DFT results

compound  symmetry  case  functional  remark  result
Cd3Mn3Se4Te2  P3m1  -  PBEsol+DMFT  not the ground state  largest lasting moment of a d shell in the paramagnet 4.835 μB; largest instantaneous moment of a d shell 4.852 μB
Mg2Sc2Pd  I4/mmm  -  PBEsol+DMFT  -  largest lasting moment of a d shell in the paramagnet 0.021 μB; largest instantaneous moment of a d shell 0.749 μB; mass enhancement of the quasiparticles 1.003
Co3Al2Ge2  Immm  -  PBEsol+DMFT  -  largest lasting moment of a d shell in the paramagnet 0.196 μB; largest instantaneous moment of a d shell 1.345 μB; mass enhancement of the quasiparticles 1.323
CaMn2P2  P-3m1  -1.5% uniaxial strain along [0001]  PBEsol+DMFT  -  largest lasting moment of a d shell in the paramagnet 2.888 μB; largest instantaneous moment of a d shell 3.219 μB
Co5IrNi3  P31m  -  PBEsol+DMFT  -  largest lasting moment of a d shell in the paramagnet 0.882 μB; largest instantaneous moment of a d shell 1.661 μB; mass enhancement of the quasiparticles 2.148
HfTiTe6  Pm  -  PBEsol+DMFT  -  largest lasting moment of a d shell in the paramagnet 0.000 μB; largest instantaneous moment of a d shell 1.579 μB; mass enhancement of the quasiparticles 1.038
LaNiP  I4_1md  -  PBEsol+DMFT  -  largest lasting moment of a d shell in the paramagnet 0.048 μB; largest instantaneous moment of a d shell 0.994 μB; mass enhancement of the quasiparticles 1.148
W5NbRh2  P-4m2  -  PBEsol+DMFT  -  largest lasting moment of a d shell in the paramagnet 0.096 μB; largest instantaneous moment of a d shell 1.702 μB; mass enhancement of the quasiparticles 1.058
Zr3VN2  Amm2  -  PBEsol+DMFT  -  largest lasting moment of a d shell in the paramagnet 0.378 μB; largest instantaneous moment of a d shell 1.879 μB; mass enhancement of the quasiparticles 1.249
Ta2WVP4  P-6m2  -  PBEsol+DMFT  -  largest lasting moment of a d shell in the paramagnet 0.104 μB; largest instantaneous moment of a d shell 1.849 μB; mass enhancement of the quasiparticles 1.075
LaNi2P2  I4/mmm  at 7.5 GPa  PBEsol+DMFT  -  largest lasting moment of a d shell in the paramagnet 0.033 μB; largest instantaneous moment of a d shell 0.976 μB; mass enhancement of the quasiparticles 1.164
ZrRu3B  Pm-3m  -  PBEsol+DMFT  -  largest lasting moment of a d shell in the paramagnet 0.060 μB; largest instantaneous moment of a d shell 1.489 μB; mass enhancement of the quasiparticles 1.170
ScMnPb  P6_3/mmc  -  PBEsol+DMFT  -  largest lasting moment of a d shell in the paramagnet 3.463 μB; largest instantaneous moment of a d shell 3.608 μB
ZrFe4Au  F-43m  -  PBEsol+DMFT  -  largest lasting moment of a d shell in the paramagnet 1.598 μB; largest instantaneous moment of a d shell 2.280 μB; mass enhancement of the quasiparticles 3.771
V3N  P6_322  on the lattice of W3N  PBEsol+DMFT  -  largest lasting moment of a d shell in the paramagnet 0.350 μB; largest instantaneous moment of a d shell 1.952 μB; mass enhancement of the quasiparticles 1.486
PtPdCoNi3  R3m  -  PBEsol+DMFT  -  largest lasting moment of a d shell in the paramagnet 1.491 μB; largest instantaneous moment of a d shell 1.830 μB; mass enhancement of the quasiparticles 3.070
TaNb2SiC4  P3m1  at 4.5 GPa  PBEsol+DMFT  -  largest lasting moment of a d shell in the paramagnet 0.094 μB; largest instantaneous moment of a d shell 1.617 μB; mass enhancement of the quasiparticles 1.034
La3FeO  Pm-3m  -  PBEsol+DMFT  -  largest lasting moment of a d shell in the paramagnet 2.772 μB; largest instantaneous moment of a d shell 2.891 μB
Co2PbGe2  P-3m1  -  PBEsol+DMFT  -  largest lasting moment of a d shell in the paramagnet 0.177 μB; largest instantaneous moment of a d shell 1.374 μB; mass enhancement of the quasiparticles 1.377
Zr2RuIn  P4/mmm  -  PBEsol+DMFT  -  largest lasting moment of a d shell in the paramagnet 0.071 μB; largest instantaneous moment of a d shell 1.490 μB; mass enhancement of the quasiparticles 1.026
HfTiCSb  P-6m2  on the lattice of HfZrCSb  PBEsol+DMFT  -  largest lasting moment of a d shell in the paramagnet 0.152 μB; largest instantaneous moment of a d shell 1.584 μB; mass enhancement of the quasiparticles 1.097
PdFeOTe  P4/nmm  -  PBEsol+DMFT  -  largest lasting moment of a d shell in the paramagnet 3.105 μB; largest instantaneous moment of a d shell 3.248 μB
Hf3ZrNb2N6  P-6m2  -  PBEsol+DMFT  -  largest lasting moment of a d shell in the paramagnet 0.000 μB; largest instantaneous moment of a d shell 1.576 μB; mass enhancement of the quasiparticles 1.018
MnPtNi4  Cmmm  +1.5% uniaxial strain along [100], other dimensions held  PBEsol+DMFT  -  largest lasting moment of a d shell in the paramagnet 3.730 μB; largest instantaneous moment of a d shell 3.863 μB
Ta2Co  I4/mcm  -1% biaxial strain in the (110) plane  PBEsol+DMFT  -  largest lasting moment of a d shell in the paramagnet 0.070 μB; largest instantaneous moment of a d shell 1.433 μB; mass enhancement of the quasiparticles 1.077
RuSi  F-43m  -  PBEsol+DMFT  -  largest lasting moment of a d shell in the paramagnet 0.000 μB; largest instantaneous moment of a d shell 1.399 μB
Ni2CuIn  I4/mmm  -  PBEsol+DMFT  -  largest lasting moment of a d shell in the paramagnet 0.053 μB; largest instantaneous moment of a d shell 0.962 μB; mass enhancement of the quasiparticles 1.340
SrLaNi2N2  P-4m2  -  PBEsol+DMFT  -  largest lasting moment of a d shell in the paramagnet 0.166 μB; largest instantaneous moment of a d shell 0.973 μB; mass enhancement of the quasiparticles 1.429
BaMnSn  P4/nmm  -  PBEsol+DMFT  -  largest lasting moment of a d shell in the paramagnet 4.720 μB; largest instantaneous moment of a d shell 4.753 μB
Sc3CoAl3Ge2  P-62m  -  PBEsol+DMFT  -  largest lasting moment of a d shell in the paramagnet 0.090 μB; largest instantaneous moment of a d shell 1.377 μB; mass enhancement of the quasiparticles 1.066
MoAgGa2  P4/mmm  -  PBEsol+DMFT  -  largest lasting moment of a d shell in the paramagnet 0.244 μB; largest instantaneous moment of a d shell 1.778 μB; mass enhancement of the quasiparticles 1.176
BaMnGe  P4/nmm  -3% biaxial strain in the (100) plane, other dimensions held  PBEsol+DMFT  -  largest lasting moment of a d shell in the paramagnet 3.479 μB; largest instantaneous moment of a d shell 3.640 μB